According to r2SCAN, a (1 0 1) slab of yttrium orthoborate (YBO3) (space group Pnma) has a surface energy per unit area of 0.93 J/m^2. At the r2SCAN level, a (0 1 0) slab of CuPS (space group Pbcn) shows a surface energy per unit area of 0.46 J/m^2. According to r2SCAN, the (311) surface of Zr6Cu7Zn16 (space group Fm-3m) has a surface energy per unit area of 1.78 J/m^2. At the r2SCAN level, a (0 0 1) slab of TiMnPt2 (space group P4/mmm) shows a surface energy per unit area of 1.82 J/m^2. At the r2SCAN level, a (1 2 0) slab of Sc2Ti3Si4 (space group Pnma) shows a surface energy per unit area of 1.88 J/m^2. According to r2SCAN, a (4 1 1) slab of Cu8Ag (space group I4/mmm) has a surface energy per unit area of 1.57 J/m^2. According to r2SCAN, a (1 0 0) slab of SrIr2GaSi (space group P4/nmm) has a surface energy per unit area of 1.37 J/m^2. According to r2SCAN, a (0001) slab of Ti5Ga4 (space group P63/mcm) has a surface energy per unit area of 1.83 J/m^2. According to r2SCAN+rVV10, a (1 1 0) slab of RbCu2I3 (space group Cmcm) has a surface energy per unit area of 0.19 J/m^2. According to r2SCAN, a (1 0 1) slab of ScIrO4 (space group P2/c) has a surface energy per unit area of 1.32 J/m^2. At the r2SCAN level, a (0 0 1) slab of La5Ag3 (space group I4/mcm) shows a surface energy per unit area of 0.81 J/m^2. At the r2SCAN level, the (01-12) surface of Ti5Ga2C3 (space group R-3m) shows a surface energy per unit area of 2.05 J/m^2. According to r2SCAN, the (11-23) surface of Fe6Zn (space group R-3m) has a surface energy per unit area of 2.39 J/m^2. At the r2SCAN level, a (1 1 0) slab of ScAu8 (space group I4/mmm) shows a surface energy per unit area of 0.88 J/m^2. According to r2SCAN, a (1 1 1) slab of Y2GaSn (space group P21/m) has a surface energy per unit area of 1.01 J/m^2. At the r2SCAN level, a (21-31) slab of Zr2FeCo3 (space group R-3m) shows a surface energy per unit area of 2.34 J/m^2.